DFT results

[PBEsol] Ga2PtRhTi2 (P-6m2): resistivity–mean free path product in the basal plane = 16.68 10⁻¹⁶ Ω m², c-axis resistivity scaling figure of merit (ρ0λ) = 6.010 10⁻¹⁶ Ω m², ν_VRH = 0.371, longitudinal sound velocity vl (polycrystalline) = 4.934 km s⁻¹, polycrystalline transverse sound velocity = 2.236 km s⁻¹, Debye temperature derived from elastic moduli = 307.4 K
[LDA] WRu2Ga (P4/mmm): resistivity–mean free path product in the basal plane = 6.447 10⁻¹⁶ Ω m², c-axis resistivity scaling figure of merit (ρ0λ) = 42.63 10⁻¹⁶ Ω m²
[PBEsol] Ag2Zn2Ca (I4/mmm): resistivity–mean free path product in the basal plane = 10.63 10⁻¹⁶ Ω m², c-axis resistivity scaling figure of merit (ρ0λ) = 9.611 10⁻¹⁶ Ω m², ν_VRH = 0.374, longitudinal sound velocity vl (polycrystalline) = 3.741 km s⁻¹, polycrystalline transverse sound velocity = 1.680 km s⁻¹, Debye temperature derived from elastic moduli = 209.9 K
[SOGGA] PtRh (P4/nmm): resistivity–mean free path product in the basal plane = 3.878 10⁻¹⁶ Ω m², c-axis resistivity scaling figure of merit (ρ0λ) = 5.285 10⁻¹⁶ Ω m²
[PBEsol] ZnNiIrTa (I-4m2): resistivity–mean free path product in the basal plane = 75.13 10⁻¹⁶ Ω m², ν_VRH = 0.364
[r2SCAN] CaAlYZn (P4mm): resistivity–mean free path product in the basal plane = 16.12 10⁻¹⁶ Ω m², c-axis resistivity scaling figure of merit (ρ0λ) = 25.33 10⁻¹⁶ Ω m²
[PBEsol] kotulskite (palladium monotelluride): resistivity–mean free path product in the basal plane = 11.82 10⁻¹⁶ Ω m², c-axis resistivity scaling figure of merit (ρ0λ) = 6.566 10⁻¹⁶ Ω m²
[PBEsol] CdPt (P4/mmm): resistivity–mean free path product in the basal plane = 12.20 10⁻¹⁶ Ω m², c-axis resistivity scaling figure of merit (ρ0λ) = 8.854 10⁻¹⁶ Ω m²
[r2SCAN] GaPtSrBa (R3m): resistivity–mean free path product in the basal plane = 15.04 10⁻¹⁶ Ω m²
[r2SCAN] AgSrBa2 (P4/mmm): resistivity–mean free path product in the basal plane = 22.00 10⁻¹⁶ Ω m², c-axis resistivity scaling figure of merit (ρ0λ) = 30.02 10⁻¹⁶ Ω m²
[PBEsol] Sc2SbTe (R-3m), keeping the Sc2SbSe lattice: resistivity–mean free path product in the basal plane = 14.40 10⁻¹⁶ Ω m², c-axis resistivity scaling figure of merit (ρ0λ) = 15.07 10⁻¹⁶ Ω m²
[PBEsol] NbAuAl (P-6m2), on the lattice of HfAuAl: resistivity–mean free path product in the basal plane = 20.61 10⁻¹⁶ Ω m², c-axis resistivity scaling figure of merit (ρ0λ) = 18.91 10⁻¹⁶ Ω m²
[r2SCAN] AlCuY2 (P4/mmm): resistivity–mean free path product in the basal plane = 17.49 10⁻¹⁶ Ω m², c-axis resistivity scaling figure of merit (ρ0λ) = 13.62 10⁻¹⁶ Ω m²
[PBEsol] Sn2IrRhBa (I-4m2): resistivity–mean free path product in the basal plane = 29.78 10⁻¹⁶ Ω m², c-axis resistivity scaling figure of merit (ρ0λ) = 18.89 10⁻¹⁶ Ω m², ν_VRH = 0.280, longitudinal sound velocity vl (polycrystalline) = 3.713 km s⁻¹, polycrystalline transverse sound velocity = 2.051 km s⁻¹, Debye temperature derived from elastic moduli = 238.1 K
[r2SCAN] TiAlC2 (P4/mmm): resistivity–mean free path product in the basal plane = 8.101 10⁻¹⁶ Ω m², c-axis resistivity scaling figure of merit (ρ0λ) = 7.021 10⁻¹⁶ Ω m²
[PBEsol] TaVP2 (P-3m1): resistivity–mean free path product in the basal plane = 15.48 10⁻¹⁶ Ω m², c-axis resistivity scaling figure of merit (ρ0λ) = 17.47 10⁻¹⁶ Ω m², ν_VRH = 0.246, longitudinal sound velocity vl (polycrystalline) = 6.480 km s⁻¹, polycrystalline transverse sound velocity = 3.759 km s⁻¹, Debye temperature derived from elastic moduli = 512.8 K
[r2SCAN] LaAgAs (P-6m2): resistivity–mean free path product in the basal plane = 18.57 10⁻¹⁶ Ω m², c-axis resistivity scaling figure of merit (ρ0λ) = 15.57 10⁻¹⁶ Ω m²
[r2SCAN] MgTiAgIn (P4mm): resistivity–mean free path product in the basal plane = 14.07 10⁻¹⁶ Ω m², c-axis resistivity scaling figure of merit (ρ0λ) = 12.71 10⁻¹⁶ Ω m²
[PBEsol] InV2 (I4/mmm): resistivity–mean free path product in the basal plane = 8.823 10⁻¹⁶ Ω m², ν_VRH = 0.243, longitudinal sound velocity vl (polycrystalline) = 5.895 km s⁻¹, polycrystalline transverse sound velocity = 3.436 km s⁻¹, Debye temperature derived from elastic moduli = 454.7 K
[PBEsol] GaPt2Mg (P4/mmm): resistivity–mean free path product in the basal plane = 17.28 10⁻¹⁶ Ω m², c-axis resistivity scaling figure of merit (ρ0λ) = 6.877 10⁻¹⁶ Ω m², ν_VRH = 0.318, longitudinal sound velocity vl (polycrystalline) = 4.426 km s⁻¹, polycrystalline transverse sound velocity = 2.284 km s⁻¹, Debye temperature derived from elastic moduli = 310.2 K
[PBEsol] Nb3TaTi2 (P3m1): resistivity–mean free path product in the basal plane = 8.393 10⁻¹⁶ Ω m², c-axis resistivity scaling figure of merit (ρ0λ) = 5.721 10⁻¹⁶ Ω m², ν_VRH = 0.388, longitudinal sound velocity vl (polycrystalline) = 4.902 km s⁻¹, polycrystalline transverse sound velocity = 2.098 km s⁻¹, Debye temperature derived from elastic moduli = 273.5 K
[r2SCAN] ZrSi2Ge (I4/mmm), keeping the ZrGa2Ge lattice: resistivity–mean free path product in the basal plane = 8.644 10⁻¹⁶ Ω m², c-axis resistivity scaling figure of merit (ρ0λ) = 9.790 10⁻¹⁶ Ω m²
[r2SCAN] NiAs-type CuSn: resistivity–mean free path product in the basal plane = 8.591 10⁻¹⁶ Ω m², c-axis resistivity scaling figure of merit (ρ0λ) = 10.20 10⁻¹⁶ Ω m²
[PBEsol] CuRuLa2C (P4/mmm): resistivity–mean free path product in the basal plane = 18.32 10⁻¹⁶ Ω m², c-axis resistivity scaling figure of merit (ρ0λ) = 10.61 10⁻¹⁶ Ω m², ν_VRH = 0.334